crystal & system & theory & mean bond distance from Al in the top atomic layer to neighbouring host atoms [Å] & mean Al-host bond length, fifth atomic layer [Å] & mean aluminum–host bond length in the top atomic layer without the H on that site [Å] \\
\hline
H-terminated diamond(110) & neutral Al atom on C's site, slab model with a 1.07 nm² lateral cell & r2SCAN+rVV10 & 1.97 & 2.11 & 1.84 \\